formula, space group, system, functional, energy relative to the lonsdaleite phase [meV/atom]
c-Si, -, -, spline MEAM (force field), 5.17
4H-Ge, "P63/mmc, No. 194", initial symmetry P63/mmc, Tersoff (force field), 0.000